First-principles data

| compound | symmetry | functional | result |
|---|---|---|---|
| Mn2IrGa | P4/mmm | r2SCAN | bare Drude plasma energy 4.21 eV; minimum Drude plasma frequency over polarization directions 3.68 eV; lowest plasmon frequency 16.35 eV; total solar absorptance of an opaque surface 43 %; fraction of daylight transmitted by a 10-nm-thick film 22 %; spectral width of the hyperbolic regime 0.00 eV |
| CaTi(PO4)2 | C2/m | r2SCAN | E_f -2.92 eV/atom |
| Y3BS6 | Cmc2_1 | r2SCAN | d_NN(B–S) 1.95 Å; d_NN(Y–S) 2.64 Å |
| CuAu4Zn5 | P4/mmm | r2SCAN | bare Drude plasma energy 8.52 eV; minimum Drude plasma frequency over polarization directions 8.01 eV; lowest plasmon frequency 11.79 eV; LSPR quality factor −ε′/ε″ (λ = 633 nm) 1.4; total solar absorptance of an opaque surface 19 %; fraction of daylight transmitted by a 10-nm-thick film 31 % |
| Ta2CoIrGe2 | Pm | r2SCAN | cell volume per atom 16.5 Å³/atom |
| ordered Cs1.5Na0.5Te | Ibam | r²SCAN+rVV10 shifted to the HSE06 gap | calculated E_onset − E_g 0.24 eV; E_onset (direct absorption, α = 10/μm) 3.54 eV; direct contribution to the absorption coefficient at 589 nm 0.00 per μm; η_max of an ideal 0.5 μm thick solar cell (direct transitions only) 5.6 % |
| Ag3SF | R3 | r2SCAN | electron DOS effective mass 0.31 m_e; N_c at 300 K 4.2e+18 cm⁻³; energy separation between the two lowest conduction bands 3.13 eV; effective mass of a hole (m*_h) 1.4 m_e; DOS effective mass m*_DOS (holes) 5.4 m_e; N_v at 300 K 3.1e+20 cm⁻³ |
| Ba3Mg2In7 | R-3m | r2SCAN | mean Bader basin volume V_Bader of Ba 30.0 Å3; mean Bader basin volume V_Bader of Mg 9.7 Å3; mean Bader basin volume V_Bader of In 34.9 Å3 |